Simulation summary

At the HSE06 level, GaAlPS in P-3m1 shows a calculated band gap of 1.78 eV.